Calculated properties

TaMoNiB2 (space group Imm2)
functional: DFT-r2SCAN
K_0: 302 GPa

Ca2TaNbO4F2 (space group Pm)
functional: DFT-r2SCAN
K_0: 141 GPa

Mn4Al3Si5 (space group P4mm)
functional: DFT-r2SCAN
K_0: 183 GPa

NbNOF6 (space group I213)
functional: r2SCAN+rVV10
K_0: 25 GPa

K3SnBi2 (space group Cmcm)
functional: r2SCAN+rVV10
K_0: 24 GPa

ScAlSi (space group Cmcm)
functional: DFT-PBEsol
K_0: 93 GPa

NaAgIn2Se4 (space group R-3m)
functional: r2SCAN+rVV10
K_0: 56 GPa

TiMn (space group Pm-3m)
functional: DFT-r2SCAN
K_0: 92 GPa

Y4MnGa12 (space group Im-3m)
functional: DFT-r2SCAN
K_0: 81 GPa

Bi2OF4 (space group P-1)
functional: r2SCAN+rVV10
K_0: 55 GPa

InGaAlSb3 (space group Imm2)
functional: r2SCAN+rVV10
K_0: 53 GPa

In2Te4S (space group P-1)
functional: r2SCAN+rVV10
K_0: 19 GPa